Simulation summary

- hydroxylated anatase TiO₂(001) slab with 4.7 terminally bound OH per nm² of surface, O atom (bonded to Mo) of intact adsorbed MoO2Cl2, coverage 0.78 × 10¹⁴ cm⁻²: r²SCAN+rVV10 (remark: the real surface's full reconstruction is left out) O-Mo bond distance 1.68 Å, vertical position with respect to the top non-H surface atom prior to adsorption 1.5 Å
- (0001) face of AlN with three quarters of its outermost aluminum atoms bound to OH and the remainder to H₂O, O atom (bonded to Mo; accepting 2 H bonds from O; one of 2 alike) of intact adsorbed MoO2Cl2, coverage 1.00 × 10¹⁴ cm⁻²: r²SCAN+rVV10 (remark: the slab has an unscreened polarization field; the surface is metastable, as it has a lower form) O-Mo bond distance 1.71 Å, min. accepted H-bond length (H···A, donor O) 1.75 Å, vertical position with respect to the top non-H surface atom prior to adsorption 1.6 Å
- hydroxylated monoclinic HfO2(-111), with 2.3 terminal OH and 2.3 bridging OH per nm², surface O atom (bonded to Mo of the adsorbate; accepting an H bond from O; 0.9 Å above the adsorbate-free surface's top heavy atom) beside the adsorbed product of the step O-MoCl4* + H2O → O-MoCl3(OH)* + HCl (earlier: MoCl5 binds at O-H and loses Cl as HCl), coverage 0.76 per nm²: r²SCAN+rVV10 (remark: the product may have lower forms) interatomic distance of the O-Mo bond (substrate to adsorbate) 1.69 Å, H···A hydrogen-bond length (accepted from O) 1.87 Å